When gaseous HfCp(NEt2)3 is calculated with PBE0-D3(BJ), the smallest Hf-C interatomic distance, central atom to ligand is 2.518 angstrom, the maximum Hf-C distance between the central atom and its ligands is 2.557 angstrom, the smallest Hf-N interatomic distance, central atom to ligand is 2.041 angstrom, the maximum Hf-N distance between the central atom and its ligands is 2.058 angstrom, the q(Hf) of the central atom, IAO is 1.33 e and the QTAIM charge on the central Hf is 2.38 e.
When the reaction CHC(O)O* → CO2* + CH* on Ir(111) is calculated with harmonic transition-state theory on rev-vdW-DF2 (remark: this method missed its lab check on barriers), the 200 °C forward rate constant, log10(k/s⁻¹) is 7.8, the 300 °C forward rate constant, log10(k/s⁻¹) is 8.8, the 400 °C forward rate constant, log10(k/s⁻¹) is 9.5 and the log10 of the reverse rate constant in s⁻¹ at 300 °C, per site at unit coverages is 0.0.
When Si_Cu in Cu(110) (site depth 2.5 Å) is calculated with rev-vdW-DF2, the vertical offset of Si above the highest atoms of the clean substrate is -2.51 angstrom, the Si off-centering distance is 0.03 angstrom, the minimum Si–Cu interatomic distance is 2.47 angstrom, the net Bader charge of Si is 0.18 e and the largest host-lattice atomic displacement u_max is 0.03 angstrom.
We ran HSE06 ΔSCF on r2SCAN+rVV10 geometries on a C atom (in C10H23MoN3; bonded to 2 H and N) of the adsorbed product of the step O-Mo(NtBu)2(NMe2)* + O → O-Mo(NtBu)2(NMeCH2)* + OH (earlier: Mo(NtBu)2(NMe2)2 binds at O-H and loses NMe2 as HNMe2) on α-cristobalite SiO2(101) with 4.9 single silanols per nm² (coverage 0.61 per nm²) (remark: its lab check passed, but had no case like this; the product may have lower forms; less sure, as electrons probably drifted into a level that the hole pulls down) and found that its E_B(C 1s) (adsorbate-free surface E_vac = 0, calibrated to one experimental line) is 290.78 eV.
When Mg_{i} in zincblende BP (space group F-43m) (with the pure elements as reservoirs) is calculated with r2SCAN with HSE06 band edges (remark: a lower state may be missing; not checked against measurements), the energy of defect formation with the Fermi level at the gap centre is 5.17 eV and the most stable charge state with the Fermi level at midgap is 2 e.
When Mg_{i} in wurtzite BeO (space group P6_3mc) is calculated with DFT-r2SCAN (remark: the guest may have taken a host atom's site; may be far off, from a poor partition), the net atomic charge of Mg from Bader analysis, defect charge state 0 is 1.71 e.
We ran CCSD(T) with measured sublimation enthalpies on the reaction 3 Al(CH3)3(g) + 1/2 [RhCl3]2(g) + 3/2 H2(g) → Rh(s) + 3 Al(CH3)2Cl(g) + 3 CH4(g) and found that its change in enthalpy on reaction, ΔH, at 298 K is -7.91 eV.
We ran HSE06 on r2SCAN geometries on an O atom (bonded to 1 Ga and 2 Zn at 1.82 to 1.90 Å) in InGaZnO4 in a low-density amorphous state at 5.53 g/cm³ (defect-free, quenched sample 6) (remark: such values missed their lab check; a learned potential made the glass) and found that its C_Q(¹⁷O) is 4.30 MHz.
We ran HSE06 on r2SCAN+rVV10 geometries on 2H-MoTe2 (space group P63/mmc) doped with 1.6×10²¹ cm⁻³ tantalum occupying 12.5% of the molybdenum sites (bulk layered crystal, periodic array of neutral dopants, at the undoped r2SCAN+rVV10 lattice, no spin-orbit coupling) (remark: this method missed its lab check) and found that its calculated E_g(charged) − E_g(neutral) for the undoped host with as many holes in jellium is -0.039 eV.
We ran harmonic transition-state theory on r2SCAN+rVV10//rev-vdW-DF2 on the elementary step Co(NO)* → Co* + NO* on the Si-terminated CoSi2(111) slab (remark: the same calculation in rev-vdW-DF2 missed its lab check on barriers; an earlier saddle may be higher) and found that its 200 °C forward rate constant, log10(k/s⁻¹) is -2.1, its 300 °C forward rate constant, log10(k/s⁻¹) is 0.4, its 400 °C forward rate constant, log10(k/s⁻¹) is 2.1 and its log10 of the reverse rate constant in s⁻¹ at 300 °C, per site at unit coverages is 9.0.
We ran LAK + Landauer transport on the Σ3 (112) symmetric tilt grain boundary about the [1-10] axis in CsCl-type RuAl, with Ti substituting for Ru (2.29 solute atoms per nm²) (remark: the same calculation in r2SCAN missed its lab check on pure metals' clean boundaries; the solute changed the boundary's structure; may not be converged) and found that its excess specific resistance relative to the clean boundary is 0.463 fΩ m², its specific resistance is 1.16 fΩ m², its mean electron reflection probability is 61.3 % and its area-normalised Landauer conductance, G/A is 0.5286 ×10¹⁵ S/m².
We ran HSE06 ΔSCF on r2SCAN geometries on an In atom (with a share of the trapped electrons; neighbours O at 2.11, 2.14 and 2.15 Å; nearest metal Zn at 2.59 Å; 2.41 Å from the defect) at interstitial H (charge -1; as a hydroxyl; nearest metals In at 2.4 Å, Zn at 2.5 Å, Zn at 2.6 Å, Zn at 2.8 Å and Zn at 2.9 Å) in amorphous In-Zn oxide (In:Zn = 1:3) (remark: not checked against measurements; a learned potential made the glass; it may ionize in a larger cell; metals trap two of the electrons, and in HSE06 such forms are almost never as stable as charge +1; includes a lasting rearrangement of the glass; without the cell's charged background, about 0.2 eV higher per unit of positive charge) and found that its In 3d BE shift vs. mean In BE of the defect-free film is -0.61 eV.
When (CH3)3CN transfer from adsorbed WO((CH3)3CN) to the W(110) surface (leaving adsorbed WO) is calculated with r2SCAN+rVV10//rev-vdW-DF2 (remark: this method puts whole depositions too far uphill), the Δ_rE for separately adsorbed species is -0.03 eV.
We ran rev-vdW-DF2 on the reaction Mo(NH3)Br4* → MoBr4* + NH3* on Mo/N-terminated β-Mo2N(001) (remark: this method puts whole depositions too far uphill; the program warned about an electronic state) and found that its Δ_rE for separately adsorbed species is -0.36 eV.
When SiF2 on the mixed silicon/titanium-terminated Ti5Si3 (0001) surface is calculated with detailed balance with unit sticking on RPBE//rev-vdW-DF2 (remark: the same calculation in rev-vdW-DF2 missed its lab check on binding energies; the program warned about an electronic state), the desorption rate constant at 200 °C, log10(k/s⁻¹) is -2.4, the desorption rate constant at 300 °C, log10(k/s⁻¹) is 1.0 and the desorption rate constant at 400 °C, log10(k/s⁻¹) is 3.4.
We ran r2SCAN+rVV10 on the reaction SiHCl3(g) → SiCl3* + H* (dissociative adsorption) at two neighbouring rebonded atoms at a step's foot (bare Si and bare Si) on clean stepped Si(001)-2×1 with rebonded SB steps (4.73 nm² cell) (remark: a structure isn't fully relaxed; the steps were kept buckled, though a level form with spins is lower in some methods) and found that its length of the newly formed Si-Si bond in the product is 2.32 angstrom and its bond distance of the new H-Si bond in the product state is 1.49 angstrom.